Simulation summary

CdGa2SnAs4 (I-42m) was studied in HSE06+D3, where its V/N equals 24.5 Å³/atom.